Simulation summary

| compound | space group | method | Fermi-level density of states [per eV per atom] |
|---|---|---|---|
| Sr3Pd2Ag3 | Cmcm | r2SCAN | 0.35 |
| intermetallic YbNiIr | Imma | r2SCAN | 1.81 |
| intermetallic YNiGa5 | P4/mmm | r2SCAN | 0.37 |
| Ag5OF4 | I4/m | r2SCAN | 0.45 |
| Y4PdAg2Al | R-3m | r2SCAN | 0.65 |
| HfTiSi2As2 | P4mm | r2SCAN | 0.31 |
| intermetallic Pd5ZnAl4 | P4/mmm | r2SCAN | 0.31 |
| Y3CSe2 | Immm | r2SCAN | 0.28 |